Computed values

Calculations on rocksalt RbCl in Fm-3m, no. 225 (+3% biaxial strain parallel to (001)) with LDA yield a calculated electronic band gap of 4.38 eV. When unstrained RbCl (Fm-3m) is measured, the band gap is 8.3 eV.
Calculations on monoclinic Sc2AlGaO6 in Cm, no. 8 with r2SCAN yield a calculated electronic band gap of 4.56 eV.